When randomly placed W atoms on Al sites in CuAl2 in I4/mcm (11.9 per 100 lattice sites, or 18% of the Al sites) is calculated with GGA-PBEsol (remark: a cell changed shape, which a film might not allow), the density is 6.77 g/cm³ and the volume change relative to the perfect crystal with the same number of lattice sites (uncertainty at least 0.5 percentage points) is -2.0 %.
We ran rev-vdW-DF2 on solid Ba(C11H14F6NO3)2 (C11H14F6NO3 has SMILES CCOCCOCCN=C(C=C([O-])C(F)(F)F)C(F)(F)F) (molecular crystal, space group P21, 4 formula units per primitive cell) and found that its density is 1.817 g/cm³ and its lattice parameter along the unique axis is 14.542 Å.
We ran GGA-PBEsol on randomly placed Sb atoms on Si sites in NiSi in Pnma (3.1 per 100 lattice sites, or 6% of the Si sites) and found that its density is 6.34 g/cm³ and its volume change relative to the perfect crystal with the same number of lattice sites (uncertainty at least 0.5 percentage points) is 2.5 %.
We ran r²SCAN+rVV10 on tetragonal (P42/nmc) ZrO2 with Al on 12.5% of the cation sites and compensating vacancies on 3.12% of the O sites (clamped to the polar phase's (001) plane at 0% biaxial strain, in its own lowest orientation, one quasi-random Zr28Al4O62 cell) (remark: the tetragonal cell is distorted, and is tetragonal only on average) and found that its density is 5.669 g/cm³ and its effective frequency of the polar lattice vibrations is 278 cm⁻¹.
When randomly distributed substitutional Mg on Ti sites in orthorhombic Si2Ti in Fddd (c = 2.9/100 per lattice site, or 9% relative to Ti sites only) is calculated with GGA-PBEsol, the density is 4.05 g/cm³ and the volume change relative to the perfect crystal with the same number of lattice sites (uncertainty at least 0.5 percentage points) is 1.3 %.
When t-phase Hf0.25Zr0.75O2 (P42/nmc) with 12.5% Al (cation-site basis) and 3.12% compensating O vacancies (O-site basis) (σ = 0, single SQS configuration, Zr21Hf7Al4O62) is calculated with r²SCAN+rVV10 (remark: the tetragonal cell is distorted, and is tetragonal only on average), the density is 6.739 g/cm³ and the effective frequency of the polar lattice vibrations is 288 cm⁻¹.
When randomly placed S atoms on W sites in W in Im-3m (12.0 per 100 lattice sites) is calculated with GGA-PBEsol (remark: not fully relaxed), the density is 17.9 g/cm³ and the volume change relative to the perfect crystal with the same number of lattice sites (uncertainty at least 0.5 percentage points) is -1.2 %.
We ran r²SCAN+rVV10 on monoclinic (P21/c) Hf0.25Zr0.75O2 with Ti on 6.25% of the cation sites (stress-free, one quasi-random Zr23Hf7Ti2O64 cell) and found that its density is 6.715 g/cm³ and its effective frequency of the polar lattice vibrations is 341 cm⁻¹.
When randomly distributed substitutional F on N sites in cubic NZr in Fm-3m (c = 2.9/100 per lattice site, or 6% relative to N sites only) is calculated with GGA-PBEsol, the density is 7.35 g/cm³ and the volume change relative to the perfect crystal with the same number of lattice sites (uncertainty at least 0.5 percentage points) is 0.9 %.
When ZrO2 with the monoclinic P21/c structure and dual cation substitution by Ca (6.25%) and Mo (6.25%) (σ = 0, single SQS configuration, Zr28Ca2Mo2O64) is calculated with r²SCAN+rVV10, the density is 5.707 g/cm³ and the effective frequency of the polar lattice vibrations is 333 cm⁻¹.
When randomly distributed substitutional Si on Zr sites in orthorhombic Si2Zr in Cmcm (c = 5.9/100 per lattice site, or 18% relative to Zr sites only) is calculated with GGA-PBEsol (remark: many defects may have changed form on relaxing; not fully relaxed), the density is 4.62 g/cm³ and the volume change relative to the perfect crystal with the same number of lattice sites (uncertainty at least 0.5 percentage points) is 0.2 %.
We ran rev-vdW-DF2 on solid Cr(C8H12BN)(CO)3 (C8H12BN has SMILES C1=CB2CCCCN2C=C1) (molecular crystal, SG P21/c, 4 f.u./primitive cell) and found that its density is 1.581 g/cm³, its lattice parameter along the unique axis is 11.032 Å and its lowest optical phonon frequency ω_opt(Γ) is 34 cm⁻¹.
We ran r²SCAN+rVV10 on monoclinic (P21/c) Hf0.5Zr0.5O2 with Sr on 6.25% of the cation sites and W on 6.25% of the cation sites (stress-free, one quasi-random Hf14Zr14Sr2W2O64 cell) and found that its density is 7.909 g/cm³ and its effective frequency of the polar lattice vibrations is 327 cm⁻¹.
When randomly distributed substitutional Zn on Ir sites in cubic Ir in Fm-3m (concentration of 12.0 per 100 host sites) is calculated with GGA-PBEsol, the density is 21.0 g/cm³ and the volume change relative to the perfect crystal with the same number of lattice sites (uncertainty at least 0.5 percentage points) is -0.6 %.
We ran r²SCAN+rVV10 on tetragonal (P42/nmc) Hf0.5Zr0.5O2 with Ba on 6.25% of the cation sites and Nb on 12.5% of the cation sites (stress-free, one quasi-random Hf13Zr13Nb4Ba2O64 cell) (remark: the tetragonal cell is distorted, and is tetragonal only on average) and found that its density is 7.708 g/cm³.
When randomly distributed substitutional Mg on Ru sites in hexagonal Ru in P63/mmc (concentration of 6.2 per 100 host sites) is calculated with GGA-PBEsol, the density is 11.9 g/cm³ and the volume change relative to the perfect crystal with the same number of lattice sites (uncertainty at least 0.5 percentage points) is 1.2 %.
We ran GGA-PBEsol on randomly distributed substitutional Ti on Ta sites in cubic Ta in Im-3m (concentration of 25.0 per 100 host sites) and found that its density is 14.2 g/cm³ and its volume change relative to the perfect crystal with the same number of lattice sites (uncertainty at least 0.5 percentage points) is -1.4 %.
When randomly distributed substitutional W on Al sites in cubic AlNi in Pm-3m (c = 2.8/100 per lattice site, or 6% relative to Al sites only) is calculated with GGA-PBEsol, the density is 6.63 g/cm³ and the volume change relative to the perfect crystal with the same number of lattice sites (uncertainty at least 0.5 percentage points) is 1.5 %.
When randomly distributed Si vacancies in cubic CoSi2 in Fm-3m (defect site fraction 12.1/100 overall, 18% on Si sites, spin-polarized with FM initial guess) is calculated with GGA-PBEsol (remark: the lattice partly rebuilt itself on relaxing; a cell changed shape, which a film might not allow; not fully relaxed), the density is 5.22 g/cm³ and the volume change relative to the perfect crystal with the same number of lattice sites (uncertainty at least 0.5 percentage points) is -11.1 %.
When solid Y(C12H19N2)3 (C12H19N2 has SMILES CC(C)N=C(C#CC1CC1)[N-]C(C)C) (hypothetical molecular solid isotypic with the holmium analogue, ordered approximant of a disordered crystal, P-1, Z(primitive) = 2) is calculated with rev-vdW-DF2, the density is 1.192 g/cm³.
When solid Be4(NO3)6O (molecular crystal, space group P3, 3 formula units per primitive cell) is calculated with rev-vdW-DF2, the density is 2.033 g/cm³, the lattice constant a is 13.615 Å, the lattice constant c is 6.474 Å and the lowest optical phonon frequency ω_opt(Γ) is 19 cm⁻¹.
When solid Hf(C11H20N3)(iPr-guan)(NMe2)2 (C11H20N3 has SMILES CC(C)(C)n1ccn(C(C)(C)C)c1=[N-]) (molecular crystal, space group P212121, 4 formula units per primitive cell, hypothetical packing copied from the Ti analogue) is calculated with rev-vdW-DF2, the density is 1.417 g/cm³, the smallest lattice constant is 11.362 Å, the intermediate lattice parameter is 14.369 Å and the longest lattice parameter is 18.121 Å.